Simulation summary

compound	space group	system	method	remark	result	experimental value
orthorhombic CoNi3Cu2	No. 31	-	DFT (PBEsol)	-	net magnetization 0.5 Bohr magnetons per atom	-
hexagonal W2Se3Te	No. 187	-	r2SCAN+rVV10	-	a 3.355 Å; lattice constant c 26.87 Å	-
Ti2RhPtCu2Al2	P-4m2	-	DFT (PBEsol)	-	volume 14 Å³/atom	-
monoclinic LaAs2 (lanthanum diarsenide)	No. 14	(001) slab, thickness t = 20.3 Å	rSCAN	-	valence band maximum below the vacuum level 3.7 eV	-
Ba5Sr4	I4/mmm	(100) surface, 14.3 Å film	vdW-DF-cx	-	work function 0.7 eV	-
KBiSSe	R3m	-	r2SCAN meta-GGA	doubtful	hole effective mass (harmonic mean over directions) 1.673 m₀	-
tetragonal CaNiSi3	No. 107	neutral Ni antisite on the Ca site, supercell size: 25 atoms	DFT (PBEsol)	-	electronic density of states near the Fermi level (within about 0.4 eV) 0.335 states/eV per atom	-
monoclinic Sc5AsTe5	No. 12	(100) slab, thickness t = 12.0 Å	SOGGA	doubtful: it includes the strain energy of another functional's geometry	E_surf 1.1 J/m^2	-
TiSn4S5Se5	-	neutral Se vacancy (site 4 of 5) in a sheet, supercell size: 30 atoms	DFT (PBEsol)	doubtful: it relaxed to a cell whose proportions differ from the given one's by over 8%	E_vac − E_CBM 5.5 eV	-
tetragonal Ca2RhPdN	No. 123	-	vdW-DF3-opt2	-	electronic density of states near the Fermi level (within about 0.4 eV) 0.446 states/eV per atom	-
thortveitite-type calcium pyroarsenate	No. 12	Ge at the As position, 1-in-6 replacement	WC	-	total spin moment ms of the cell 1 Bohr magnetons; largest local spin magnetic moment μ_spin 0.628 Bohr magnetons	-
monoclinic SrLa3Ag2Zn2	No. 8	-	PET-MAD-S 1.6 (machine-learned potential)	-	VRH shear modulus G 12.40 GPa; Young's modulus (Voigt–Reuss–Hill average) 33.56 GPa; frequency of the highest optical mode at Γ in the computed cell 136.3 cm⁻¹; polycrystalline Poisson's ratio ν (Hill average) 0.353; polycrystalline longitudinal sound velocity 2.961 km/s; transverse acoustic velocity vT in polycrystalline form 1.411 km/s	-
BaCuO6I	P312	S substituting for O, 2.08% S	r2SCAN meta-GGA	-	total spin moment ms of the cell 16 Bohr magnetons; largest local spin magnetic moment μ_spin 1.009 Bohr magnetons	-
tetragonal Zr4NS	No. 109	(100) slab, thickness t = 7.9 Å	DFT-LDA	-	work function 3.6 eV	-
Na2ThAg2Se4	C2/m	(001) surface, 20.8 Å film	HSE06 hybrid DFT	-	calculated smallest valence-to-conduction band gap at the same k-point 2.070 eV	-
Fe	P6/mmm	(10-10) surface, 7.8 Å film	DFT (PBEsol)	doubtful	E_surf 3.0 J/m^2	Fe (bcc, Im-3m): mean surface energy = 2.1 J/m²
cubic ScAu	No. 221	(110) slab, thickness t = 4.7 Å	r2SCAN+SOC	-	work function 3.7 eV	-
orthorhombic In4Nb2VPO16	No. 44	-	PET-MAD-S 1.6+D3(BJ) (machine-learned potential)	-	volume 14 Å³/atom	-
monoclinic SrCa5Ag6	No. 10	neutral Ca vacancy (site 1 of 3), supercell size: 24 atoms	HSE12s	-	electronic density of states near the Fermi level (within about 0.4 eV) 0.513 states/eV per atom	-
rhombohedral SrAu2Cu	No. 166	(10-10) slab, thickness t = 6.4 Å	SevenNet-l3i5 (machine-learned potential)	-	E_surf 0.8 J/m^2	-
hexagonal Sc4InSnC2	No. 187	(11-20) slab, thickness t = 8.3 Å	r2SCAN meta-GGA	-	mean NN distance 2.400 Å; extent of the slab's atomic coordinates along the surface normal 6.545 Å; shortest interatomic distance 2.128 Å	-
MgZn4O5	R3m	Cl substituting for O (site 2 of 5), 1 in 20	BEEF-vdW	doubtful: it includes the strain energy of another functional's geometry	substitutional energy 2.4 eV	-
orthorhombic InGa2As2Sb	No. 44	(100) slab, thickness t = 4.2 Å	HSE03	-	valence band maximum below the vacuum level 5.3 eV	-
cubic CaF2 (calcium fluoride)	No. 225	Ce at the Ca position, 1-in-8 replacement	r2SCAN meta-GGA	-	total spin moment ms of the cell 1.926 Bohr magnetons; largest local spin magnetic moment μ_spin 1.452 Bohr magnetons	-
orthorhombic Cs4Mg2Cd2Sb3As	No. 42	-	HSE06 hybrid DFT	-	calculated Eg 0.9 eV	-
tetragonal Ni6SnTe2	No. 107	(100) slab, thickness t = 7.5 Å	r2SCAN+SOC	-	electronic density of states near the Fermi level (within about 0.2 eV) 0.783 states/eV per atom	-
monoclinic YNi4Zn8	No. 12	neutral interstitial C atom, relative to the pure elements, supercell of 26 atoms	r2SCAN+rVV10	doubtful: it includes the strain energy of another functional's geometry	E_f 2.0 eV	-
rhombohedral MgCd4S3Se2	No. 160	(11-20) slab, thickness t = 8.3 Å	MS0	-	valence band maximum below the vacuum level 6.1 eV	-
tetragonal Sc6C2Bi3	No. 139	(101) slab, thickness t = 13.0 Å	r2SCAN meta-GGA	-	mean NN distance 2.404 Å; extent of the slab's atomic coordinates along the surface normal 12.20 Å; shortest interatomic distance 2.059 Å	-
tetragonal Cs2NbCl4I2	No. 139	(100) slab, thickness t = 15.4 Å	DFT (PBEsol)	-	calculated Eg 0.0 eV	-
Ge4SSe3	P21/m	sheet, 2 layers	rVV10	-	valence band maximum below the vacuum level 4.9 eV	-
monoclinic HfZrCoSi2	No. 12	neutral interstitial C atom, supercell size: 30 atoms	r2SCAN+rVV10	-	electronic density of states near the Fermi level (within about 0.4 eV) 0.511 states/eV per atom	-